DFT results

According to HISS, cubic Rb<sub>2</sub>CaMgF<sub>6</sub> (No. 225) (P = 1.5 GPa) has a lowest optical phonon at the zone centre (negative if imaginary) of 77.45 cm⁻¹.

At the GGA-PBEsol level, orthorhombic BaScLiSSe<sub>2</sub> (No. 63) (+1% (100) biaxial strain) shows a volume of 22.8 Å³/atom.

According to HSE, tetragonal ordered CdSe<sub>0.25</sub>Te<sub>0.75</sub> (No. 123) has a density of states within about 0.2 eV of the Fermi level of 0.242 states/eV per atom.

According to PET-OMat-S (machine-learned potential), rhombohedral Hg<sub>2</sub>Mn<sub>3</sub>S<sub>2</sub>Te<sub>3</sub> (No. 160) (remark: not the ground state) has a volume of 29.6 Å³/atom.

At the PBEsol+D3(BJ) level, hexagonal CsBC (No. 187) shows a volume of 14.2 Å³/atom.

According to PET-MAD-S 1.6 (machine-learned potential), hexagonal LuCuSi (No. 186) (remark: doubtful) has a shear modulus (Hill average) of 53.71 GPa, a Young's modulus (Hill average) of 135.1 GPa, a Poisson's ratio (Hill average) of 0.257, a longitudinal speed of sound in a polycrystal of 4.401 km/s, a transverse speed of sound in a polycrystal of 2.516 km/s and an elastic Debye temperature of 321.2 K.

At the GGA-PBEsol level, orthorhombic Ge<sub>2</sub>Sn<sub>4</sub>SiC (No. 38) (-0.8% strain applied along the [100] axis) shows a calculated band gap of 0.00 eV.

According to optB88-vdW, trigonal Ga<sub>3</sub>BN<sub>3</sub>P (No. 156) has a calculated band gap of 0.39 eV.

According to RPA@r²SCAN, orthorhombic RbSnH (No. 40) (remark: doubtful: it includes the strain energy of another functional's geometry) has an energy of formation of -0.22 eV/atom.

At the PET-OMat-S (machine-learned potential) level, Al2AsSb (R3m) shows a volume of 26.8 Å³/atom.

According to PET-OMat-S (machine-learned potential), hexagonal ZrNi<sub>2</sub>Hg<sub>3</sub> (No. 191) has an elastic constant C44 of 46.03 GPa, a Poisson's ratio (Hill average) of 0.378, a longitudinal speed of sound in a polycrystal of 3.563 km/s, a transverse speed of sound in a polycrystal of 1.579 km/s and an elastic Debye temperature of 199.2 K.

At the HISS level, orthorhombic HfNbSi (No. 46) shows a calculated band gap of 0.00 eV.

According to HLE17, Pb2ScTaO6 (P4/mmm) (remark: doubtful) has a hole mass (harmonic mean over directions) of 0.647 m_e.

At the HSE level, orthorhombic In<sub>3</sub>BSbAs<sub>3</sub> (No. 38) shows a mean electron mass of 0.04 m_e.

According to r²SCAN, rhombohedral ScInS<sub>2</sub> (No. 166) ((0001)-plane biaxial strain: -1.5%, cell clamped out of plane) has a calculated band gap of 0.55 eV.

According to GFN1-xTB (tight binding), trigonal Si<sub>3</sub>C (No. 164) has a density of states within about 0.2 eV of the Fermi level of 0.147 states/eV per atom.

According to GGA-PBEsol, TaTi3C2 (Pm) (on the lattice of HfTi3C2) has a calculated band gap of 0.00 eV.

At the HSE level, Pt3Al (Pm-3m) (-1.6% biaxial strain in the (110) plane) shows a density of states within about 0.2 eV of the Fermi level of 0.525 states/eV per atom, a mean Fermi velocity of 4.702 10⁵ m/s, an energy relative to the unstrained cell of 9.397 meV/atom and a mean in-plane stress, positive in tension of -6.541 GPa.

At the LDA (VWN) level, tetragonal ZrTaNb (No. 107) shows a density of states within about 0.2 eV of the Fermi level of 1.419 states/eV per atom and a mean Fermi velocity of 3.474 10⁵ m/s.

According to GGA-PBEsol, orthorhombic CsVSe<sub>3</sub> (No. 20) has a bulk modulus of 21 GPa.

At the PET-OMAD-S+D3(BJ) (machine-learned potential) level, tetragonal ordered Cs<sub>0.5</sub>K<sub>0.5</sub>CaAs (No. 99) shows a shear modulus (Hill average) of 10.06 GPa, a Young's modulus (Hill average) of 26.59 GPa, an elastic constant C11 of 46.00 GPa, an elastic constant C12 of 9.53 GPa, an elastic constant C13 of 18.29 GPa and an elastic constant C33 of 39.67 GPa.

According to r²SCAN, tetragonal YZrIr<sub>2</sub>Al (No. 119) (-1.2% strain applied along the [001] axis) has a lattice constant a of 4.151 Å, a lattice constant c of 11.52 Å, a density of 9.901 g/cm³, a mean distance to the nearest neighbour of 2.711 Å, a shortest distance from Al to its first shell of neighbours of 2.621 Å and a longest distance from Al to its first shell of neighbours of 2.935 Å.

According to HSE, alpha-VIr (No. 65) (-1.2% strain applied along the [010] axis) has a calculated band gap of 0.00 eV.

At the r²SCAN+rVV10 level, tetragonal ordered PbGe<sub>0.2</sub>Sn<sub>0.8</sub> (No. 119) (P = 4 GPa) shows a density of states within about 0.2 eV of the Fermi level of 0.144 states/eV per atom.

According to r²SCAN, tetragonal AlB<sub>2</sub>N<sub>2</sub>P (No. 119) has a volume of 9.4 Å³/atom.

At the r²SCAN level, monoclinic Ti<sub>3</sub>Nb<sub>2</sub>AlRu<sub>6</sub> (No. 12) shows an energy of formation of -0.70 eV/atom.

At the GGA-PBEsol level, orthorhombic MgTaPt<sub>2</sub> (No. 25) shows an energy of formation of -0.70 eV/atom.

According to HSE, monoclinic Zn<sub>2</sub>As<sub>2</sub>O<sub>7</sub> (zinc pyroarsenate) (No. 12) has a calculated band gap of 4.21 eV.

At the r²SCAN+D3(BJ)+SOC level, tetragonal WPtCu (No. 129) (-2% (110) biaxial strain) shows a volume of 13.7 Å³/atom.

According to r²SCAN, Zn4SeSPo2 (I-4) (+3% uniaxial strain along [110], other dimensions held) (remark: without LO-TO splitting) has a top optical phonon of 265 cm-1.

At the HISS level, Cd2HgMgS4 (Pmm2) shows a lowest optical phonon at the zone centre (negative if imaginary) of 37.14 cm⁻¹.

According to GGA-PBEsol, tetragonal AgGaSiSe<sub>4</sub> (No. 82) has a static permittivity of 11.0.